Simulation summary

compound  symmetry  case  functional  surface formation energy [J m⁻²]
AgSnCrSe3  Cmcm, orthorhombic  (110)-oriented surface, 10.8 Å thin film  DFT-r2SCAN  0.48